crystal & space group & system & method & remark & result & lab value \\
\hline
tetragonal SrCu2O2 & #141 & [001] axis strained uniaxially by -2% & HSE03 & - & computed direct gap E_g,dir 2.991 eV & unstrained SrCu2O2 (tetragonal, I41/amd): band gap = 3.3 eV (direct) \\
orthorhombic CoNiAgIr & #25 & [010] axis strained uniaxially by +1% & PBEsol & - & average volume per atom 13.2 Å³ per atom & - \\
trigonal Sc3InO6 & #164 & - & LDA & - & orientationally averaged effective hole mass (harmonic average) 0.818 m₀ & - \\
triclinic ZnIn2SSe3 & #1 & - & PBEsol & - & K_0 35 GPa & - \\
MgPbSe2 & Pmn21 & - & PBEsol & doubtful & mean high-frequency relative permittivity 9.411; n_∞ (orientational average) 3.068 & - \\
rhombohedral Cu3S2 & #155 & - & MACE-MPA-0 (machine-learned potential) & - & formation energy from the elements -0.15 eV per atom & - \\
rhombohedral Rb4STe & #166 & - & r2SCAN & - & average volume per atom 45.4 Å³ per atom & - \\
monoclinic LaYTl2Te4 & #10 & - & BEEF-vdW & - & orientationally averaged effective hole mass (harmonic average) 0.298 m₀ & - \\
ScIn3GaN5 & R3m & - & PET-MAD-S 1.6+D3(BJ) (machine-learned potential) & - & lowest zone-centre optic mode frequency (negative when imaginary) 51.83 cm^-1 & - \\
tetragonal Hf2WIn & #123 & - & r2SCAN & - & phonon-limited basal-plane resistivity at room temperature 25.63 μΩ cm; ρ_c (phonon-limited, 300 K) 35.26 μΩ cm; electron-phonon coupling parameter 0.425; conduction-electron mean free path at room temperature 6.840 nm & - \\
tetragonal Ca2AgInSe4 & #121 & - & PBEsol & without LO-TO splitting & highest optical phonon frequency at Γ 221 cm^-1 & - \\
LuSc3C2F4 & Cm & - & r²SCAN+SOC & doubtful: it includes the strain energy of another functional's geometry & formation energy from the elements -2.69 eV per atom & - \\
Ti3VC2Si2 & P3m1 & - & HSE06 & without LO-TO splitting & highest optical phonon frequency at Γ 672 cm^-1 & - \\
rhombohedral Nb2Ru3Sn2 & #160 & - & PBEsol & - & lowest zone-centre optic mode frequency (negative when imaginary) 114.9 cm^-1 & - \\
orthorhombic TaNbCN & #51 & - & PBEsol & - & lowest zone-centre optic mode frequency (negative when imaginary) 130.3 cm^-1; electron-phonon coupling parameter 0.525; conduction-electron mean free path at room temperature 5.470 nm & - \\
tetragonal ZrPt8 & #139 & - & GFN1-xTB (tight binding) & without LO-TO splitting & highest optical phonon frequency at Γ 146 cm^-1 & - \\